DFT results

Q: What does PET-MAD (a learned potential) give for nitrogen diffusion via the O–Si⁴⁺–O path around site 10 (∠Si–O–Si = 137° and 121°) in model B of the +6.0%-strained Si(001)/SiO2 interface?
A: The energy change in the hop is 0.767 eV and the migration barrier is 1.57 eV.

Q: What does PET-MAD (a learned potential) give for Be hopping along O-Ge(for Si⁴⁺)-O at a Si(110)/SiO2 interface, model B (around 8: Si-O-Si 129° and 139°) at -4.0% strain?
A: The energy change in the hop is 3.20 eV and the migration barrier is 3.35 eV.

Task: estimate the PET-MAD (a learned potential) result for Al hopping along Si¹⁺-Si³⁺-O at a rough Si(001)/SiO2 interface (entry 5: Si-Si 2.34 Å, Si-O-Si 128°) with charge +2.
Answer: energy change in the hop -1.47 eV and migration barrier 0.0786 eV

Q: What does HSE06 (CP2K, on relaxed structures) give for As diffusion jump via Si⁰–Si³⁺–O at the SiO2/Si(110) interface (model C, entry 9, d(Si–Si) = 2.34 Å, ∠Si–O–Si = 134°, q = +1)?
A: The energy change in the hop is 0.788 eV and the migration barrier is 1.30 eV.

Task: estimate the PET-MAD (a learned potential) result for the O–Si(IV)–O hopping pathway for zinc at the interface between Si(110) and SiO2 (structure B, around site no. 23, Si–O–Si bridges of 139° and 128°).
Answer: energy change in the hop -0.910 eV and migration barrier 0 eV

Q: What does HSE06 (CP2K, on a learned potential's structure) give for the B jump along Si⁰–Si³⁺–O at Si(110)/SiO2 (model E, entry 1, d_Si–Si = 2.34 Å, θ_Si–O–Si = 115°, q = +1)?
A: The energy change in the hop is 0.303 eV and the migration barrier is 0.965 eV.

Q: What does DFT-HSE06 give for an O–Si(IV)–O jump of oxygen in a-SiO2 (model A, site 123, ∠Si–O–Si = 155°, 147°)?
A: The energy change in the hop is 0.018 eV and the migration barrier is 1.91 eV.

Task: estimate the PET-MAD (a learned potential) result for Sb hopping along Si²⁺-Si²⁺-O at a Si(110)/SiO2 interface, model A (entry 42: Si-Si 2.34 Å, Si-O-Si 145°) at -1.2% strain.
Answer: energy change in the hop -0.668 eV and migration barrier 0.0555 eV

Q: What does PET-MAD (a learned potential) give for Pt hopping along Si⁴⁺-O-Si⁴⁺ in amorphous SiO2, model A (across 4: Si-O-Si 124°) at +5.0% strain?
A: The energy change in the hop is 0.575 eV and the migration barrier is 0.72 eV.

Q: What does PET-MAD (a learned potential) give for the carbon diffusion hop along Si⁰–Si¹⁺–O in SiO2/Si(111) interface model A (entry 40, d(Si–Si) = 2.33 Å, ∠Si–O–Si = 140°)?
A: The energy change in the hop is 2.12 eV and the migration barrier is 2.38 eV.

Q: What does HSE06 (CP2K, on relaxed structures) give for N migration along Si²⁺-B-Si⁴⁺ (B substituting for O) at the Si(001)/SiO2 interface under +4.0% strain (model B, across site 26, Si-O-Si angle 153°)?
A: The energy change in the hop is -0.259 eV and the migration barrier is 2.26 eV.

Q: What does HSE06 (CP2K, on a learned potential's structure) give for hydrogen diffusion via Si⁰-Si³⁺-O in Si(110)/SiO2 interface model H (entry 52, d(Si-Si) = 2.31 Å, ∠Si-O-Si = 146°)?
A: The energy change in the hop is 0.274 eV and the migration barrier is 1.43 eV.

Q: What does r2SCAN (VASP, relaxed) give for Na migration along Si²⁺-O-Si⁴⁺ at the Si(001)/SiO2 interface in the +1 charge state (model A, across site 15, Si-O-Si angle 142°)?
A: The energy change in the hop is 0.981 eV and the migration barrier is 1.30 eV.

Task: estimate the PET-MAD (a learned potential) result for the O→O hop of P across Si⁴⁺ at the (001) Si/SiO2 interface (model A, site 32, θ(Si–O–Si) = 167°, 165°).
Answer: energy change in the hop 0.328 eV and migration barrier 0.886 eV

Q: What does PET-MAD (a learned potential) give for Tl hopping along O-Al(for Si⁴⁺)-O at a Si(110)/SiO2 interface, model C (around 9: Si-O-Si 133° and 155°)?
A: The energy change in the hop is 4.74 eV and the migration barrier is 5.17 eV.

Task: estimate the PET-MAD (a learned potential) result for Be hopping along O-Si⁴⁺-O at a Si(001)/SiO2 interface, model B (around 9: Si-O-Si 137° and 151°) at +5.0% strain.
Answer: energy change in the hop -0.840 eV and migration barrier 1.12 eV